{"formula": "L12 Pt3Ni", "xc": "PBEsol+DMFT", "largest paramagnetic-state d-shell local moment at long times [μ_B]": 0.497, "largest instantaneous d-electron local moment [μ_B]": 1.075, "quasiparticle mass enhancement factor m*/m_b": 1.768}
{"formula": "MAX-phase niobium gallium carbide", "xc": "PBEsol+DMFT", "largest paramagnetic-state d-shell local moment at long times [μ_B]": 0.093, "largest instantaneous d-electron local moment [μ_B]": 1.695, "quasiparticle mass enhancement factor m*/m_b": 1.082}
{"formula": "CaMo2O4", "sg": "I41/amd", "case": "+2.4% uniaxial strain along [100]", "xc": "PBEsol+DMFT", "largest paramagnetic-state d-shell local moment at long times [μ_B]": 1.721, "largest instantaneous d-electron local moment [μ_B]": 2.219}
{"formula": "NbB3", "sg": "R-3m", "xc": "PBEsol+DMFT", "largest paramagnetic-state d-shell local moment at long times [μ_B]": 0.072, "largest instantaneous d-electron local moment [μ_B]": 1.674, "quasiparticle mass enhancement factor m*/m_b": 1.051}
{"formula": "trigonal NbVHf2N4", "sg": "No. 156", "xc": "PBEsol+DMFT", "largest paramagnetic-state d-shell local moment at long times [μ_B]": 0.304, "largest instantaneous d-electron local moment [μ_B]": 1.762, "quasiparticle mass enhancement factor m*/m_b": 1.212}
{"formula": "rhombohedral Mn2Sr3O8", "sg": "No. 166", "xc": "PBEsol+DMFT", "largest paramagnetic-state d-shell local moment at long times [μ_B]": 1.797, "largest instantaneous d-electron local moment [μ_B]": 2.282}
{"formula": "hexagonal AlNi2Zr", "sg": "No. 194", "xc": "PBEsol+DMFT", "largest paramagnetic-state d-shell local moment at long times [μ_B]": 0.031, "largest instantaneous d-electron local moment [μ_B]": 1.013, "quasiparticle mass enhancement factor m*/m_b": 1.108}
{"formula": "Ta2MoWN4", "sg": "Amm2", "xc": "PBEsol+DMFT", "largest paramagnetic-state d-shell local moment at long times [μ_B]": 0.125, "largest instantaneous d-electron local moment [μ_B]": 1.692, "quasiparticle mass enhancement factor m*/m_b": 1.054}
{"formula": "marcasite-type ruthenium dinitride", "xc": "PBEsol+DMFT", "largest paramagnetic-state d-shell local moment at long times [μ_B]": 0.134, "largest instantaneous d-electron local moment [μ_B]": 1.465, "quasiparticle mass enhancement factor m*/m_b": 1.192}
{"formula": "tetragonal Ni2LuSi2", "sg": "No. 139", "case": "-2% uniaxial strain along [100]", "xc": "PBEsol+DMFT", "largest paramagnetic-state d-shell local moment at long times [μ_B]": 0.075, "largest instantaneous d-electron local moment [μ_B]": 0.982, "quasiparticle mass enhancement factor m*/m_b": 1.164}
{"formula": "Zr4WCr", "sg": "P4/mmm", "case": "on the lattice of Ta4WCr", "xc": "PBEsol+DMFT", "largest paramagnetic-state d-shell local moment at long times [μ_B]": 0.973, "largest instantaneous d-electron local moment [μ_B]": 2.180, "quasiparticle mass enhancement factor m*/m_b": 1.322}
{"formula": "LiZrPdAl", "sg": "F-43m", "xc": "PBEsol+DMFT", "largest paramagnetic-state d-shell local moment at long times [μ_B]": 0.014, "largest instantaneous d-electron local moment [μ_B]": 0.826}
{"formula": "hexagonal Al2NiAgTi2", "sg": "No. 187", "xc": "PBEsol+DMFT", "largest paramagnetic-state d-shell local moment at long times [μ_B]": 0.304, "largest instantaneous d-electron local moment [μ_B]": 1.676, "quasiparticle mass enhancement factor m*/m_b": 1.294}
{"formula": "tetragonal Cd2Ti", "sg": "No. 129", "xc": "PBEsol+DMFT", "largest paramagnetic-state d-shell local moment at long times [μ_B]": 0.175, "largest instantaneous d-electron local moment [μ_B]": 1.716, "quasiparticle mass enhancement factor m*/m_b": 1.180}
{"formula": "ZrCo2Sb2", "sg": "I4/mmm", "xc": "PBEsol+DMFT", "largest paramagnetic-state d-shell local moment at long times [μ_B]": 0.365, "largest instantaneous d-electron local moment [μ_B]": 1.355, "quasiparticle mass enhancement factor m*/m_b": 1.620}
{"formula": "LuScTiCo3", "sg": "C2/m", "xc": "PBEsol+DMFT", "largest paramagnetic-state d-shell local moment at long times [μ_B]": 0.313, "largest instantaneous d-electron local moment [μ_B]": 1.606, "quasiparticle mass enhancement factor m*/m_b": 1.530}
{"formula": "tetragonal PdRuZr4", "sg": "No. 123", "xc": "PBEsol+DMFT", "largest paramagnetic-state d-shell local moment at long times [μ_B]": 0.077, "largest instantaneous d-electron local moment [μ_B]": 1.476, "quasiparticle mass enhancement factor m*/m_b": 1.025}
{"formula": "rhombohedral ordered HfTa0.5Nb1.5N3", "sg": "No. 155", "xc": "PBEsol+DMFT", "largest paramagnetic-state d-shell local moment at long times [μ_B]": 0.056, "largest instantaneous d-electron local moment [μ_B]": 1.575, "quasiparticle mass enhancement factor m*/m_b": 1.024}
{"formula": "palladium", "xc": "PBEsol+DMFT", "largest paramagnetic-state d-shell local moment at long times [μ_B]": 0.131, "largest instantaneous d-electron local moment [μ_B]": 0.735, "quasiparticle mass enhancement factor m*/m_b": 1.287}
{"formula": "NiAuIn", "sg": "Imma", "case": "+1% uniaxial strain along [010]", "xc": "PBEsol+DMFT", "largest paramagnetic-state d-shell local moment at long times [μ_B]": 0.077, "largest instantaneous d-electron local moment [μ_B]": 0.980, "quasiparticle mass enhancement factor m*/m_b": 1.304}
{"formula": "trigonal Ga2Ni3Mn", "sg": "No. 164", "case": "-1.5% biaxial strain in the (0001) plane", "xc": "PBEsol+DMFT", "largest paramagnetic-state d-shell local moment at long times [μ_B]": 3.446, "largest instantaneous d-electron local moment [μ_B]": 3.616}
{"formula": "orthorhombic AuAgRhSc", "sg": "No. 47", "xc": "PBEsol+DMFT", "largest paramagnetic-state d-shell local moment at long times [μ_B]": 0.000, "largest instantaneous d-electron local moment [μ_B]": 1.139, "quasiparticle mass enhancement factor m*/m_b": 1.014}
{"formula": "TiGaAl", "sg": "P4/nmm", "case": "on the lattice of HfGaAl", "xc": "PBEsol+DMFT", "largest paramagnetic-state d-shell local moment at long times [μ_B]": 0.205, "largest instantaneous d-electron local moment [μ_B]": 1.669, "quasiparticle mass enhancement factor m*/m_b": 1.200}
{"formula": "Co2AlSi", "sg": "Fm-3m", "case": "+1.6% biaxial strain in the (110) plane", "xc": "PBEsol+DMFT", "largest paramagnetic-state d-shell local moment at long times [μ_B]": 0.310, "largest instantaneous d-electron local moment [μ_B]": 1.330, "quasiparticle mass enhancement factor m*/m_b": 1.626}
{"formula": "tetragonal InWTi2", "sg": "No. 123", "case": "+2% uniaxial strain along [110]", "xc": "PBEsol+DMFT", "largest paramagnetic-state d-shell local moment at long times [μ_B]": 0.084, "largest instantaneous d-electron local moment [μ_B]": 1.613, "quasiparticle mass enhancement factor m*/m_b": 1.115}
{"formula": "cubic CoRh7", "sg": "No. 225", "xc": "PBEsol+DMFT", "remark": "not the ground state", "largest paramagnetic-state d-shell local moment at long times [μ_B]": 1.061, "largest instantaneous d-electron local moment [μ_B]": 1.752, "quasiparticle mass enhancement factor m*/m_b": 1.558}
{"formula": "C54 Al2Ru", "xc": "PBEsol+DMFT", "largest paramagnetic-state d-shell local moment at long times [μ_B]": 0.014, "largest instantaneous d-electron local moment [μ_B]": 1.403}
{"formula": "orthorhombic Mo2ZrC2", "sg": "No. 71", "xc": "PBEsol+DMFT", "largest paramagnetic-state d-shell local moment at long times [μ_B]": 0.104, "largest instantaneous d-electron local moment [μ_B]": 1.737, "quasiparticle mass enhancement factor m*/m_b": 1.088}
{"formula": "Ta2NiIrPt2Zn2", "sg": "C222", "case": "+0.8% biaxial strain in the (001) plane", "xc": "PBEsol+DMFT", "largest paramagnetic-state d-shell local moment at long times [μ_B]": 0.243, "largest instantaneous d-electron local moment [μ_B]": 1.013, "quasiparticle mass enhancement factor m*/m_b": 1.262}
{"formula": "hexagonal Ag2Ti", "sg": "No. 191", "xc": "PBEsol+DMFT", "largest paramagnetic-state d-shell local moment at long times [μ_B]": 0.352, "largest instantaneous d-electron local moment [μ_B]": 1.731, "quasiparticle mass enhancement factor m*/m_b": 1.295}
{"formula": "Ba2LaRuO6", "sg": "P-1", "case": "-0.5% biaxial strain in the (100) plane", "xc": "PBEsol+DMFT", "remark": "not the ground state", "largest paramagnetic-state d-shell local moment at long times [μ_B]": 2.380, "largest instantaneous d-electron local moment [μ_B]": 2.692}
{"formula": "Co2Al3", "sg": "I4/mmm", "xc": "PBEsol+DMFT", "largest paramagnetic-state d-shell local moment at long times [μ_B]": 0.301, "largest instantaneous d-electron local moment [μ_B]": 1.336, "quasiparticle mass enhancement factor m*/m_b": 1.605}